{"formula": "a-Si3N4 surface bearing 4.3 NH2 groups and 4.3 NH groups per nm²", "case": "reaction N-H* + AlH3(NMe3) → N-AlH2(NMe3)* + H2 (AlH3(NMe3) = trihydrido(trimethylamine)aluminium), at a gas pressure of 10 Pa, in a 1.16 nm² simulation cell", "xc": "transition-state theory on optB88-vdW//r2SCAN+rVV10", "remark": "r2SCAN+rVV10 missed its lab check on sticking probabilities; its edge-sharing tetrahedra may be unusually reactive; one patch of a glass that a learned potential made; the slab has a lower form; with estimated vibrations", "log10 of the site-normalized net reaction rate in s⁻¹ at 150 °C, with competing channels neglected": -2.1, "log10 of the site-normalized net reaction rate in s⁻¹ at 250 °C, with competing channels neglected": -1.6, "log10 of the site-normalized net reaction rate in s⁻¹ at 350 °C, with competing channels neglected": -1.3, "log10 of the site-normalized net reaction rate in s⁻¹ at 450 °C, with competing channels neglected": -1.0}